Calculated properties

| compound | system | theory | remark | energy of the heaped or upright form less the flat-lying form [eV] |
|---|---|---|---|---|
| Ti(0001)-supported Sb4 cluster | unreacted adsorbed state | RPBE | the same calculation in r2SCAN+rVV10 missed its lab check; the slab's magnetism may be an artefact | 4.09 |
| Au_4/α-cristobalite SiO2(101) with 4.9 single Si–OH groups per nm² | unreacted adsorbed state | rev-vdW-DF2 | the same calculation in r2SCAN+rVV10 missed its lab check; may include a change of the surface itself | -0.22 |
| Mg6 cluster adsorbed on clean alpha-Al2O3(0001) | unreacted adsorbed state | rev-vdW-DF2 | the same calculation in r2SCAN+rVV10 missed its lab check; the flat form isn't level | 0.84 |
| Sb_4/ML-WSe2 (ML = monolayer) | unreacted adsorbed state | DFT (PBEsol) | the same calculation in r2SCAN+rVV10 missed its lab check | -1.87 |
| Rh(111)-supported Co6 cluster | unreacted adsorbed state | RPBE | the same calculation in r2SCAN+rVV10 missed its lab check | 0.72 |
| a 5-atom Au cluster on Si(111), with one CH3 on each top Si atom | unreacted with the surface | DFT (PBEsol) | the same calculation in r2SCAN+rVV10 missed its lab check; a larger cell may hold a lower, longer shape | 0.05 |
| Ir ad-cluster of 6 atoms on a freestanding MoS2 sheet one layer thick, lacking one in 16 of its top S atoms | unreacted adsorbed state | HSE06+D3(BJ)//r2SCAN+rVV10 | the same calculation in r2SCAN+rVV10 missed its lab check; the flat form isn't level | -1.11 |
| 6-atom Cu cluster on bare Ti-terminated TiN(111) | unreacted adsorbed state | RPBE | the same calculation in r2SCAN+rVV10 missed its lab check; a larger cell may hold a lower, longer shape; the slab's magnetism may be an artefact | 1.04 |